Simulation summary

Within r²SCAN, monoclinic FrCs₂I₂Br in #8 is found to have a mean distance from the Cs site to its 6 nearest neighbours of 3.816 Å.